| compound | case | functional | remark | bond cleavage energy at 0 K [eV] |
|---|---|---|---|---|
| gas-phase GeBr<sub>4</sub> fragmenting into GeBr<sub>3</sub> and atomic bromine | - | CCSD(T)//ωB97X-D3(BJ) | not checked against measurements | 3.09 |
| gas-phase dissociation Hf(OMe)4(PH3) → Hf(OMe)4 + PH3 | - | ωB97M-V//ωB97X-D3(BJ) | not checked against measurements | 0.08 |
| gas-phase dissociation HMe-amd → CH3NC(CH3)NH + CH3 | parent molecule: N,N'-dimethylacetamidine | B2GP-PLYP-D3(BJ)//ωB97X-D3(BJ) | not checked against measurements | 3.36 |
| the gas-phase dissociation HiPr-amd → iPr-amd + H | parent molecule: N,N'-diisopropylacetamidine | ωB97M-V//ωB97X-D3(BJ) | not checked against measurements | 4.07 |